1. tetragonal Zn2YGe [No. 123], ε_biax = +0.8% in the (001) plane: DFT (PBEsol) (remark: without LO-TO splitting) top optical phonon 219 cm⁻¹
2. orthorhombic GaZn2Y [No. 38]: PET-OMat-S (machine-learned potential) (remark: without LO-TO splitting) top optical phonon 212 cm⁻¹